Computed values

compound & system & theory & remark & partial charge of the reacting W atom at the transition state from Bader analysis [e] & partial charge of the reacting Mo atom at the transition state from Bader analysis [e] & partial charge of the reacting Cl atom at the transition state from Bader analysis [e] \\
\hline
clean tungsten (110) surface & reaction MoO2Cl2 → MoO2Cl* + Cl* at a full inhibitor layer of acetic acid (bound by AcOH → C2H3O2* + ½ H2; 7.4 per nm²), less one molecule per cell,, slab cell with a surface area of 1.48 nm² & r2SCAN+rVV10 & an unconfirmed saddle; the inhibitors move aside, over an unknown barrier & 0.31 & 2.06 & -0.59 \\